Calculations on an H atom (of a hydroxyl; nearest O at 0.971 and 2.27 Å; its O has In at 2.24 Å (which has 6 O), In at 2.42 Å (5 O), In at 2.51 Å (5 O)) at an O vacancy holding two H (charge +2; as one H on metal and a hydroxyl; the missing O was bonded to 3 In; nearest metals In at 2.0 Å, In at 2.3 Å, In at 2.7 Å, Zn at 2.8 Å and In at 3.5 Å) in amorphous In-Zn oxide (In:Zn = 5:1) with HSE06 on r2SCAN geometries (remark: such values missed their lab check, which had only other elements; a learned potential made the glass) yield a quadrupole coupling C_Q of ²H of 0.286 MHz and a field-gradient asymmetry η of 0.08.
Calculations on a complex of a Ta dopant on a Hf site and a N dopant on an O site in monoclinic HfO₂ in P2₁/c (O site surrounded by 4 Hf atoms averaging 2.20 Å away, m_tot(q = 0) = 0 μB, m_tot(q = -1) = 1 μB) with HISS + one-dimensional multiphonon theory with HSE06 coupling (remark: from an extrapolated curve; near or past the s-wave limit, so it only shows fast capture; such values missed their lab check badly, and real capture can be far faster) yield a direct multiphonon capture cross-section at 300 K (electron capture at charge 0) of 5.4e-14 cm².